Computed values

AlBN₂ (space group P-6m2) was studied in rev-vdW-DF2, where its harmonic average of the effective mass of holes over crystal directions equals 1.754 mₑ.
Within PBEsol, Co₃Pd₃Sb₂ (space group P4mm) is found to have a net magnetic moment μ of 0.2 μB/atom.
wurtzite magnesium telluride was studied in LDA, where its bulk modulus B0 equals 39 GPa.
potassium iodoplatinate (K₂PtI₆) (space group Fm-3m) was studied in TPSS, where its effective mass of electrons equals 0.37 mₑ.
A freestanding sheet of cadmium(II) bromide (CdBr₂) (on the lattice of CdCl2) was studied in PBE, where its ionisation energy equals 7.1 eV.
Ti₃Co₃Ge₂Si (space group P-62m) (-1.5% biaxial strain in the (0001) plane) was studied in MACE-MPA-0 (machine-learned potential), where its mean atomic volume equals 13 Å^3/atom.
As measured, unstrained HfO2 (phase not stated) has a density of 10.108 g/cm³ (X-ray diffraction). hafnium dioxide (HfO₂) (space group P4₂/nmc) (-0.5% uniaxial strain along [001]) was studied in PBE, where its lattice constant a equals 3.591 angstrom, its cell parameter along the c axis equals 5.202 angstrom, its density ρ equals 10.42 g/cm³, its mean nearest-neighbour (NN) spacing equals 2.066 angstrom, its shortest O–neighbor distance in the first coordination shell equals 2.066 angstrom and its maximum first-shell bond length around oxygen equals 2.066 angstrom.
Within LDA, Ga2PI (space group P3m1) is found to have a mean atomic volume of 29 Å^3/atom.
ordered Sr₀.₅Ca₀.₅V₂O₄ (space group Imm2) was studied in PBE+U, where its formation energy equals -2.6 eV/atom.
When WO3 (P21/c) is measured, the smallest direct gap is 3.5 eV (direct optical gap, photoelectrochemical). Within PBE0@PBE, tetragonal tungstic oxide (space group P4/nmm) is found to have a calculated smallest valence-to-conduction band gap at the same k-point of 2.833 eV.
Mo3ReS4Se4 (space group P3m1) (+2% biaxial strain in the (0001) plane, other dimensions held) was studied in PBE+D3(BJ) (remark: doubtful), where its N(E) within ~0.4 eV of EF equals 0.298 states/eV per atom.
SnSi4C2Ge3 (space group Cm) (+1% uniaxial strain along [001]) was studied in PBEsol, where its N(E) within ~0.2 eV of EF equals 0.069 states/eV per atom, its elastic strain energy equals 1.163 meV per atom and its uniaxial stress (tension positive) equals 2.192 GPa.